Simulation summary

r²SCAN+SOC run on niobium digermanide (NbGe2) (space group P3_212, no. 153), Au substitutional on Ge (Au_Ge), on 1 of 18 sublattice sites (remark: doubtful: it includes the strain energy of another functional's geometry) finished: ΔE_sub = 0.7 eV
PBEsol run on InIr4Se8 (space group I-4m2, no. 119), Ru substitutional on Ir (Ru_Ir), on 1 of 8 sublattice sites finished: ΔE_sub = 0.1 eV
r2SCAN run on Nb4Ba5LiO15 (space group R-3m, no. 166), W substitutional on Nb (W_Nb) (3-fold site), on 1 of 4 sublattice sites (remark: doubtful) finished: ΔE_sub = 2.4 eV
r²SCAN+SOC run on CoNbHfSi2 (space group C2/m, no. 12), Zn substitutional on Si (Zn_Si) (next to 3 Co, 4 Hf, 1 Nb and 1 Si), on 1 of 12 sublattice sites (remark: doubtful: it includes the strain energy of another functional's geometry) finished: ΔE_sub = 1.9 eV
MACE-MPA-0 (machine-learned potential) run on 4H-tin disulfide, Pt substitutional on Sn (Pt_Sn), on 1 of 8 sublattice sites (remark: doubtful: it includes the strain energy of another functional's geometry) finished: ΔE_sub = 0.1 eV
PBEsol run on Hf2GeSb (space group P6_3/mmc, no. 194), Ga substitutional on Ge (Ga_Ge), on 1 of 8 sublattice sites (remark: doubtful) finished: ΔE_sub = 0.9 eV
HSE06 run on SnGe11 (space group P1, no. 1), Sb substitutional on Ge (Sb_Ge) (site 9 of 11), on 1 of 33 sublattice sites finished: ΔE_sub = 0.9 eV
r²SCAN+D3(BJ)-ATM run on Pd3Ti2 (space group C2/m, no. 12), Ag substitutional on Ti (Ag_Ti), on 1 of 12 sublattice sites (remark: doubtful: it includes the strain energy of another functional's geometry) finished: ΔE_sub = 0.9 eV
HSE06 run on AgNCO (space group P2_1/m, no. 11), Se substitutional on C (Se_C), on 1 of 8 sublattice sites (remark: doubtful: it includes the strain energy of another functional's geometry) finished: ΔE_sub = 3.1 eV
r2SCAN run on Zr3GeO8 (space group I-42m, no. 121), Ti substitutional on Zr (Ti_Zr) (8-fold site), on 1 of 12 sublattice sites finished: ΔE_sub = 2.5 eV
r²SCAN+D3(BJ) run on ZnLiCl3 (space group Cmc2_1, no. 36), Ga substitutional on Zn (Ga_Zn), on 1 of 6 sublattice sites finished: ΔE_sub = 1.8 eV
r2SCAN run on ordered Ba0.5Sr0.25Ca0.25 (space group F-43m, no. 216), Sc substitutional on Ca (Sc_Ca), on 1 of 8 sublattice sites finished: ΔE_sub = 1.1 eV
mBEEF run on Zn2SiO4 (space group I-42d), As substituting for Si, 1 in 6 (remark: doubtful: it includes the strain energy of another functional's geometry) finished: ΔE_sub = 6.5 eV
r2SCAN run on Ga3Pt4Y2Si (space group P-4m2, no. 115), As substitutional on Si (As_Si), on 1 of 4 sublattice sites finished: ΔE_sub = 0.6 eV
PBEsol run on La3RhAg2In3 (space group P31m), Sn substituting for In, 1 in 9 finished: ΔE_sub = -0.5 eV
r2SCAN run on Magnéli phase Ti6O11, Bi substitutional on Ti (Bi_Ti) (site 5 of 6), on 1 of 12 sublattice sites finished: ΔE_sub = 6.0 eV
PBEsol run on CrTi (space group P6_3/mmc, no. 194), vanadium substitutional on Cr, on 1 of 18 sublattice sites finished: ΔE_sub = 0.2 eV
r2SCAN run on CaRh3O4 (space group Pm-3n), B substituting for O, 1 in 16 finished: ΔE_sub = 3.6 eV
r2SCAN run on Cu2HgSnS4 (space group I-42m), As substituting for Sn, 1 in 4 finished: ΔE_sub = 1.7 eV
PBEsol run on HfLaBa2O6 (space group C2/m, no. 12), Sc substitutional on Hf (Sc_Hf), on 1 of 4 sublattice sites finished: ΔE_sub = 3.0 eV
r2SCAN run on chalcopyrite copper gallium sulfide (space group I-42d, no. 122), Ge substitutional on Ga (Ge_Ga), on 1 of 8 sublattice sites finished: ΔE_sub = 2.2 eV
r2SCAN run on Al5NAs3Sb (space group Cm), Si substituting for As (site 1 of 3), 1 in 18 finished: ΔE_sub = 1.9 eV
r2SCAN run on A15 AuV3 (space group Pm-3n, no. 223), Ge substitutional on Au (Ge_Au), on 1 of 8 sublattice sites finished: ΔE_sub = -1.6 eV
r²SCAN+rVV10 run on Sn2CuNi (space group Pmma, no. 51), Zn substitutional on Ni (Zn_Ni), on 1 of 8 sublattice sites finished: ΔE_sub = 0.7 eV